First-principles data

HfSiO4 [I41/amd], vanadium (V, which isn't a vacancy) on Hf's site, net spin 2 μB at charge -1 and 3 μB at charge -2 by DD-r2SCAN (remark: such values missed their lab check) → relaxation energy (charge -1, from the geometry of charge -2) 1.22 eV, Huang Rhys factor (charge -1, from the geometry of charge -2) 26, effective phonon energy (charge -1, along the -1/-2 configuration coordinate) 40 meV, relaxation energy (charge -2, from the geometry of charge -1) 1.38 eV, Huang Rhys factor (charge -2, from the geometry of charge -1) 32, effective phonon energy (charge -2, along the -1/-2 configuration coordinate) 37 meV
zinc blende indium monophosphide, P-on-In antisite defect, M_tot = 1 μ_B at q = +1, M_tot = 0 μ_B at q = 0, metastable state at q = 0 by r2SCAN meta-GGA (remark: such values missed their lab check) → relaxation energy (charge +1, from the geometry of charge 0) 0.19 eV, Huang Rhys factor (charge +1, from the geometry of charge 0) 11, effective phonon energy (charge +1, along the +1/0 configuration coordinate) 16 meV, relaxation energy (charge 0, from the geometry of charge +1) 0.18 eV, Huang Rhys factor (charge 0, from the geometry of charge +1) 10, effective phonon energy (charge 0, along the +1/0 configuration coordinate) 16 meV